Calculated properties

[HSE06-D3(BJ)//r2SCAN+rVV10 with a CCSD(T) cluster correction] (101) face of α-cristobalite (SiO2) bearing 4.9 single silanols (≡Si–OH) per square nanometre, reaction O-Sn(tBu)(NMe2)2* + NH3 → O-Sn(tBu)(NH2)(NMe2)* + HNMe2 (co-reactant's ligand exchange; following O-H* + Sn(tBu)(NMe2)3 → O-Sn(tBu)(NMe2)2* + HNMe2; the grafted Sn is bonded to one O of the surface), simulation box cross-sectional area: 1.63 nm2 (remark: r2SCAN+rVV10 missed its lab check on barriers; a lower path may exist): activation barrier (from the adsorbed state) = 1.06 eV, transition-state energy (relative to the separated reactants) = 0.39 eV, reverse barrier (from the adsorbed products) = 0.79 eV